Calculations on magnesium chromite (MgCr<sub>2</sub>O<sub>4</sub>) in Cmc2<sub>1</sub>, No. 36 (-0.5% [001] uniaxial strain) with DFT (PBE) yield a cell parameter a of 2.918 angstrom, a cell length b of 9.414 angstrom, a c-axis length of 9.715 angstrom, a crystal density of 4.787 g/cm³, a mean nearest-neighbour (NN) spacing of 1.992 angstrom and a minimum first-shell coordination distance d<sub>min</sub> of O of 1.963 angstrom. As measured, unstrained MgCr2O4 (magnesiochromite, Fd-3m) has a density of 4.415 g/cm³ (X-ray density).